DFT-r2SCAN predicts that an O atom (bonded to 1 In and 2 Ga; 3.10 Å from the defect) at an O vacancy holding one H (charge +1; as H on metal; the missing O was bonded to 3 In and 1 Ga; nearest metals In at 2.5 Å, In at 2.5 Å, In at 2.7 Å, Ga at 2.7 Å and In at 3.0 Å) in non-crystalline In-Ga oxide of metal composition In:Ga = 1:1 (remark: not checked against measurements; a learned potential made the glass; includes a lasting rearrangement of the glass; without the cell's charged background, about 0.2 eV higher per unit of positive charge; with the core hole its sign may differ) has an O 1s XPS binding energy shift (initial-state approximation) referenced to the mean of all O sites in the defect-free film of -0.25 eV and an initial-state contribution to the O 1s binding energy shift, referenced to the same atom with no defect present of 0.23 eV.
DFT-r2SCAN predicts that the Σ5 (310)[001] symmetric tilt coincidence-site-lattice boundary in CsCl-type RhAl with Sn occupying the Al site (substituting on the most open Al site, one solute atom per 0.84 nm²) (remark: not checked against measurements) has an E_seg relative to a substitutional site in bulk RhAl (negative if bound) of -1.60 eV.